Calculated properties

* amorphous SiO2 with 4.1 OH per nm², reaction O-[C6H15Si]* + MoCl5 → O-MoCl4* + [C6H15Si]Cl at a full inhibitor layer of (tert-butyl)(dimethylamino)dimethylsilane (bound by SiMe2(tBu)(NMe2) + H* → SiC6H15* + C2H7N; 2.1 per nm²), less one molecule per cell,, 1.45 nm² cell, gas at 10 Pa: transition-state theory on rev-vdW-DF2//r²SCAN+rVV10 (remark: not checked against measurements; one patch of a glass that a learned potential made; the slab has a lower form; with estimated vibrations) log10 of the rate constant of the reaction from the adsorbed state in s⁻¹ (400 °C) -0.3
* amorphous Si3N4 with 4.3 NH2 and 4.3 NH per nm², reaction [CHO2]* + MoCl5 → Cl* + [CHO2]MoCl4 at a full inhibitor layer of HCOOH (bound by HCOOH + NH2* → CHO2* + NH3; 4.3 per nm²), less one molecule per cell,, 1.16 nm² cell, gas at 10 Pa: transition-state theory on rev-vdW-DF2//r²SCAN+rVV10 (remark: not checked against measurements; an unconfirmed saddle; its edge-sharing tetrahedra may be unusually reactive; one patch of a glass that a learned potential made; the slab has a lower form; with estimated vibrations) log10 of the rate constant of the reaction from the adsorbed state in s⁻¹ (400 °C) 0.5